Calculated properties

Q: What does LDA give for the (10-11) surface of Hf3N2 (R-3c) (9.1 Å film) (remark: doubtful: it includes the strain energy of another functional's geometry)?
A: The surface energy is 2.88 J/m2.

Q: What does HSE12s give for the (010) surface of CdHgZn3Te5 (Cm) (8.8 Å film) (remark: doubtful: it includes the strain energy of another functional's geometry)?
A: The surface energy is 0.23 J/m2.